DFT results

- bcc Mo Σ3 (111)[1-10] symmetric tilt GB with F at the boundary, solute coverage 1.45 atoms/nm²: DFT-PBEsol (remark: the same calculation in r2SCAN missed its lab check) segregation energy at the most favorable segregation site, referenced to the lowest-energy bulk Mo site (negative means segregation is favorable) -2.26 eV